| crystal | space group | case | functional | remark | work function Φ [eV] | measured |
|---|---|---|---|---|---|---|
| W3MoSi8 | Cmmm | (010) surface, 7.9 Å film | PBE | - | 4.46 | - |
| WC-type vanadium nitride(11-20) surface | - | 9.5 Å thick | WC | - | 3.85 | VN (Fm-3m): work function = 3.56 eV |
| CoPd(1 0 0) surface | #12 | 8.7 Å thick | PBE | - | 4.90 | - |
| monoclinic cobalt monogermanide(1 0 0) surface | - | 5.7 Å thick | PBEsol | - | 4.53 | - |
| Ti2SiGe | C2/m | (100) surface, 8.7 Å film | r²SCAN | - | 3.71 | - |
| Sn2Si3CGe4(0 1 0) surface | #44 | 6.0 Å thick | PBE | - | 4.75 | - |
| pyrite-type palladium diantimonide(0 0 1) surface | - | 6.5 Å thick | vdW-DF-C09 | doubtful | 4.58 | - |
| SnCu | - | (10-10)-oriented film, ~11 Å thick | PBEsol | - | 4.41 | - |
| IrCuAl2(1 1 0) surface | #67 | 10.8 Å thick | r²SCAN | - | 4.80 | - |
| NbSiC2(11-20) surface | #160 | 8.0 Å thick | AM05 | - | 3.78 | - |
| CuGaO2 (copper gallium oxide) | - | F-for-O substitution (FO) (site 3 of 4) in a sheet, x_F = 6.25% | PBE+D3(BJ) | doubtful | 4.94 | - |
| rock-salt InN | Fm-3m | (001) surface, 7.0 Å film | PBEsol | doubtful | 4.32 | - |
| δ-Pd2Al3(0001) surface | - | 5.2 Å thick | PBE | - | 4.45 | - |
| Fe5CoNi2(0 1 0) surface | #35 | 3.8 Å thick | vdW-DF-cx | - | 4.68 | - |
| GeSi3C3Sn(11-20) surface | #160 | 5.0 Å thick | r²SCAN | - | 4.66 | - |
| AuCuSn2 | P-3m1 | (10-10) surface, 7.3 Å film | r²SCAN+rVV10+SOC | - | 4.36 | - |